Calculations on a sheet of WMoSe4 in Cm (2 layers) with vdW-DF-C09 (remark: doubtful) yield an IP of 5.16 eV.

With PBE+D3(BJ), we obtain for a freestanding sheet of SnPt2Se6 in C2/m, no. 12 (2 layers) an IP of 5.12 eV.

Calculations on the (11-20) surface of ordered Sn0.25Si0.25Ge0.5 in R3m, no. 160 (4.1 Å film, hydrogen-capped) with DFT (PBE) yield an IP of 4.95 eV.

Calculations on the (11-20) surface of In2AlP3 in P3m1, no. 156 (8.1 Å film) with HSE06@PBE yield an IP of 5.85 eV.

With r2SCAN+rVV10, we obtain for the (010) surface of GaAlO3 in Cc, no. 9 (8.4 Å film) an IP of 7.41 eV.

Measurements on InSb (F-43m) find an ionisation energy of 4.8 eV (photoemission threshold). With HSE06 hybrid DFT, we obtain for the (11-20) surface of wurtzite InSb in P63mc, no. 186 (9.4 Å film) an IP of 5.14 eV.

Experiment gives GaAs (F-43m) an ionisation energy of 5.5 eV (photoemission threshold). Calculations on the (10-10) surface of wurtzite GaAs in P63mc (10.4 Å film) with DFT (PBE) yield an IP of 4.84 eV.

Calculations on the (110) surface of Mg2CdO3 in I4/mmm, no. 139 (8.9 Å film) with DFT (PBE) yield an IP of 4.58 eV.